crystal; method; remark; result
P-3m1 TiSe2(0001) on Fd-3m CoCr2O4(111); r2SCAN+rVV10 with HSE06 band edges; this method failed a lab check: a barrier's change between two metals on one substrate; "electron Schottky barrier 2.30 eV; hole Schottky barrier 1.55 eV"
ThN(100)/monoclinic Al₂O₃(100) Schottky contact; r2SCAN+rVV10 with HSE06 band edges; this method failed a lab check: a barrier's change between two metals on one substrate; "electron Schottky barrier 0.96 eV; hole Schottky barrier 5.68 eV"
Si0.46875Ge0.53125/Si0.875Sn0.125 on Si0.25Ge0.75(001); HSE06 + SOC; -; "conduction-band offset (Si₀.₈₇₅Sn₀.₁₂₅ minus Si₀.₄₆₈₇₅Ge₀.₅₃₁₂₅) -0.179 eV; valence-band offset (Si₀.₄₆₈₇₅Ge₀.₅₃₁₂₅ minus Si₀.₈₇₅Sn₀.₁₂₅) 0.111 eV; theoretical energy gap of Si₀.₄₆₈₇₅Ge₀.₅₃₁₂₅ 0.836 eV; theoretical energy gap of Si₀.₈₇₅Sn₀.₁₂₅ 0.768 eV"
crystalline Ta3ScN4 on amorphous HfSiO4; r2SCAN with HSE06 band edges; "a learned potential made the glass; doubtful"; hole Schottky barrier 3.777 eV